Task: estimate the revPBE+SOC result for Pt (platinum).
Answer: electronic density of states near the Fermi level (within about 0.2 eV) 1.625 states/eV per atom and average Fermi velocity 3.784 10⁵ m/s

Task: estimate the DFT (PBE) result for the Mo2 Nb1(010) surface (Fmmm) (slab thickness = 4.5 Å).
Answer: electronic density of states near the Fermi level (within about 0.2 eV) 1.052 states/eV per atom

Task: estimate the DFT (PBEsol) result for the Hf1 N4 Nb2 Ta1(11-20) surface (P3m1) (slab thickness = 6.0 Å).
Answer: electronic density of states near the Fermi level (within about 0.2 eV) 0.612 states/eV per atom

Task: estimate the DFT (PBE) result for a (10-10)-oriented surface of Re (rhenium) (P63/mmc) (slab thickness = 9.6 Å).
Answer: electronic density of states near the Fermi level (within about 0.2 eV) 0.906 states/eV per atom

Task: estimate the DFT (PBE) result for Cd1 Se1 Sn1 Te1 (R3m) (remark: doubtful).
Answer: electronic density of states near the Fermi level (within about 0.2 eV) 0.138 states/eV per atom

Q: What does DFT (PBEsol) give for the Bi1 In1 Ni1 Zn1(11-20) surface (P3m1) (slab thickness = 4.3 Å) (remark: doubtful)?
A: The electronic density of states near the Fermi level (within about 0.2 eV) is 0.810 states/eV per atom.

Task: estimate the DFT (PBEsol) result for S4 Sn1 Ti1 (P2/m).
Answer: electronic density of states near the Fermi level (within about 0.2 eV) 0.173 states/eV per atom

Q: What does DFT (PBE) give for Fe1 Ni3 (Pmmn)?
A: The electronic density of states near the Fermi level (within about 0.2 eV) is 0.891 states/eV per atom, the spin polarisation near the Fermi level is -62.78 % and the largest on-site spin moment is 2.816 Bohr magnetons.
When Fe1 Ni3 (Cu3Au type, Pm-3m) is measured, the ordered moment is 2.97 μB (for Fe, ordered, neutron diffraction).

Q: What does LDA (VWN) give for a two-dimensional structure of 3R-niobium diselenide (layer count 4) (remark: doubtful: the k-mesh, or the interpolation on it, may be too coarse)?
A: The electronic density of states near the Fermi level (within about 0.2 eV) is 0.881 states/eV per atom.

Task: estimate the r2SCAN meta-GGA result for YbSi (Cmcm) (remark: doubtful: two programs disagree under PBEsol).
Answer: electronic density of states near the Fermi level (within about 0.2 eV) 0.324 states/eV per atom and average Fermi velocity 3.859 10⁵ m/s

Q: What does r2SCAN meta-GGA give for the Ge2 Si2 Ta1 Ti1(100) surface (C2) (slab thickness = 4.3 Å)?
A: The electronic density of states near the Fermi level (within about 0.2 eV) is 0.376 states/eV per atom.

Task: estimate the DFT (PBEsol) result for a (10-10)-oriented film of Cu1 Sn1 (≈7 Å thick, Sn → Ta substitution at the outermost Sn sites).
Answer: electronic density of states near the Fermi level (within about 0.2 eV) 1.109 states/eV per atom

Task: estimate the DFT (PBE) result for the Ni1 Pd1 Si2(010) surface (P21/m) (slab thickness = 6.8 Å).
Answer: electronic density of states near the Fermi level (within about 0.2 eV) 0.401 states/eV per atom

Task: estimate the DFT (PBEsol) result for the L10 CuNi(110) surface (slab thickness = 8.7 Å) (remark: doubtful).
Answer: electronic density of states near the Fermi level (within about 0.2 eV) 1.480 states/eV per atom

Task: estimate the DFT (PBEsol) result for the Mo1 Nb1(100) surface (Cmmm) (slab thickness = 8.0 Å).
Answer: electronic density of states near the Fermi level (within about 0.2 eV) 1.086 states/eV per atom

Q: What does DFT (PBEsol) give for the Ni2 Pd3 Pt1 Si3(010) surface (Amm2) (slab thickness = 15.8 Å)?
A: The electronic density of states near the Fermi level (within about 0.2 eV) is 0.288 states/eV per atom.